the reaction 3 MoO2I2(g) + 4 CO(g) → Mo(s) + 2 MoOI3(g) + 4 CO2(g); optB88-vdW//rev-vdW-DF2 (remark: this method missed its lab check, putting depositions too far uphill); ΔE<sub>rxn</sub> (electronic): -2.45 eV; free energy change of the reaction at 200 °C, 1 bar of each gas: -1.25 eV; free energy change of the reaction at 300 °C, 1 bar of each gas: -1.06 eV; free energy change of the reaction at 400 °C, 1 bar of each gas: -0.87 eV